Simulation summary

At the r2SCAN meta-GGA level, a Zn atom (bonded to 4 O; 2.58 Å from the defect) at interstitial H (charge -1; as H on metal; nearest metals Zn at 1.6 Å, In at 1.9 Å, Zn at 2.6 Å, Ga at 3.0 Å and In at 3.3 Å) in amorphous InGaZnO₄ (a-InGaZnO₄) (remark: not checked against measurements; a learned potential made the glass; usually not the lowest form at this charge; without the cell's charged background, about 0.2 eV higher per unit of positive charge; with the core hole its sign may differ) shows a Zn 1s binding energy shift in the initial-state approximation, relative to the Zn mean in the pristine film of 0.22 eV and an initial-state contribution to the Zn 1s binding energy shift, referenced to the same atom with no defect present of 0.19 eV.